Computed values

PET-MAD-S 1.6 (machine-learned potential) gives AlGa₂N₂P (P6₃mc) a C44 of 69.37 GPa, a VRH Poisson's ratio of 0.278 and a Vickers hardness (empirical model) of 11.19 GPa.

HSE predicts that AlRuCrHf (F4̄3m) has a maximum site-projected spin moment of 3.411 μ_B.

HSE gives the (110) face of CuPt₅ (P4/mmm) (7.8-Å-thick slab) a vacuum work function of 5.5 eV.

HSE gives a Te substitutional on Br (TeBr) (4-fold site) in Li₃Cs₂Br₅ (C2/m) (1/15 substitution) a cell parameter a of 15.66 angstrom, a lattice parameter b of 4.459 angstrom, a lattice parameter c of 10.19 angstrom, an average distance from the impurity site to its closest neighbour of 2.712 angstrom and a per-atom volume change ΔV/V_0 of 1.567 %.

rMGGAC predicts that Ag₂LiPSe₄ (I4̄2m) has an optical absorption threshold at 10 per micron of 2.535 eV, an optical reflectivity at a wavelength of 589 nm of 22.38 %, a n at 589 nm of 2.791, an imaginary part of the refractive index at 589 nm of 0.112, a n at 193 nm of 1.978 and an imaginary part of the refractive index at 193 nm of 1.240.

DFT-LDA gives P substituting for Se in 1T-VSe2 (P-3m1) (1 in 18) a near-Fermi-level density of states (DOS, window half-width ≈ 0.4 eV) of 0.716 states/eV per atom, a spin polarisation near the Fermi level of 14.12 %, a total spin moment per cell of 4.673 μ_B and a maximum site-projected spin moment of 0.670 μ_B.

GAM predicts that neutral Pt on the Pd site (PtPd) in Al₂PdPt₂MnTi₂ (P4̄m2) (32 atoms per supercell) has a near-Fermi-level density of states (DOS, window half-width ≈ 0.4 eV) of 0.581 states/eV per atom.

GGA-PBEsol gives a Zn substitutional on Mn (ZnMn) in Al₂Ir₂FeMnHf₂ (P4̄m2) (1/4 substitution) a near-Fermi-level density of states (DOS, window half-width ≈ 0.4 eV) of 0.629 states/eV per atom, a spin polarisation near the Fermi level of -20.76 %, a total spin moment per cell of 1.184 μ_B and a maximum site-projected spin moment of 0.581 μ_B.

optB86b-vdW predicts that a sheet of NiSe (R-3m) (1 layer) has a vacuum work function of 4.8 eV.

HSE12 predicts that the (001) face of α-Gd₂S₃ (15.1-Å-thick slab) has an E_vac − E_CBM of 3.2 eV.

r²SCAN predicts that Pt substituting for Pd (site 2 of 2) in D022 TaPd3 (I4/mmm) (1 in 27) has a near-Fermi-level density of states (DOS, window half-width ≈ 0.4 eV) of 0.366 states/eV per atom.

HSE predicts that Zn₂CaSb₂ (Amm2) (remark: doubtful: it includes the strain energy of another functional's geometry) has an enthalpy of formation of -0.5 eV per atom.